First-principles data

Task: estimate the r2SCAN result for cubic vanadium carbide.
Answer: ρ 5.87 g/cm³, cohesive energy 6.67 eV/atom and D(EF) 0.536 per eV per atom
When it is measured, the density is 5.77 g/cm³ (specific gravity) and the cohesive energy is 338 kcal/mol.

Task: estimate the HSE06, as a correction to r2SCAN result for the (112̄0) surface plane of Sr₇Hf(BO₃)₆ (space group R3̄) (remark: about 1.2 eV more on a face of like energy).
Answer: EA (HSE06) -0.74 eV and HSE06 ionization potential of the most stable surface 5.25 eV

Q: What does r2SCAN give for Mn₂Co₂GaGe (space group Pmc2₁)?
A: The volume per atom is 12.7 Å^3/atom.

Q: What does r2SCAN give for the (0001) surface plane of HfZrO (space group P3m1)?
A: The E_surf is 1.26 J m-2.

Q: What does r2SCAN+rVV10 give for the (121) surface plane of YRhO₃ (space group Pnma)?
A: The E_surf is 2.06 J m-2.

Q: What does the study of a defect (r2SCAN+rVV10, against HSE06's band edges) give for interstitial S in Sb2Te3 (space group C2/m)?
A: The formation energy of the defect with the Fermi level at mid-gap, under growth conditions that favour it is 1.57 eV and the interstitial formation energy at mid-gap (elemental reference) is 1.11 eV.

Q: What does r2SCAN give for the (101) surface plane of NaBa₄Ga₂B₈O₁₈Br₃ (space group P4₂nm)?
A: The E_surf is 0.85 J m-2.

Task: estimate the HSE06 result for BaCa₂(AsO₄)₂ (space group R3̄).
Answer: calculated E_gap 6.07 eV